DFT results

formula  space group  system  theory  result  experiment
alpha-quartz SiO₂  #154  (0001) surface plane, 9.1 Å film  HSE06@PBE  ionization energy 9.73 eV  SiO2 (amorphous): ionisation energy = 9.4 eV
TiMoSi₄  #22  (110) surface plane, 8.1 Å film  LDA  work function 4.52 eV  -
TiNbCo₄  #216  neutral vacant Ti site, 24-atom cell, from the pure elements  MACE-MPA-0 (machine-learned potential)  formation energy 2.80 eV  -
Sc₄AlCu₃  #229  -  r2SCAN  calculated band gap 0.00 eV  -